Calculated properties

gaseous AgCl(PMe3)⁺, doublet, cation of: chloro(trimethylphosphine)silver | ωB97X-D3(BJ) | Ag–Cl interatomic distance 2.312 Å | Ag–P interatomic distance 2.401 Å | Cl-Ag-P bond angle 87 °
gaseous AgCl(CO) | PBE0-D3(BJ) | d(Ag-Cl), centre to ligand 2.255 Å | d(Ag-C), centre to ligand 1.989 Å | IAO net atomic charge on the central silver atom 0.61 e | net Bader charge on the Ag center 0.54 e
gaseous AgCl(py), py: pyridine | PBE0-D3(BJ) | d(Ag-Cl), centre to ligand 2.271 Å | d(Ag-N), centre to ligand 2.133 Å | IAO net atomic charge on the central silver atom 0.52 e | net Bader charge on the Ag center 0.47 e
gaseous AgCl(thf), thf: tetrahydrofuran | PBE0-D3(BJ) | d(Ag-Cl), centre to ligand 2.272 Å | d(Ag-O), centre to ligand 2.173 Å | IAO net atomic charge on the central silver atom 0.54 e | net Bader charge on the Ag center 0.52 e